Calculated properties

Q: What does HSE06 on r2SCAN geometries give for an O atom (bonded to 2 In and 2 Zn; 3.26 Å from the defect) at interstitial H (charge +1; as a hydroxyl; nearest metals Ga at 2.3 Å, Zn at 2.5 Å, Zn at 2.5 Å, In at 2.6 Å and Zn at 2.7 Å) in InGaZnO₄ with an amorphous structure (remark: such values missed their lab check; a learned potential made the glass)?
A: The NQCC C_Q for ¹⁷O is 3.48 MHz.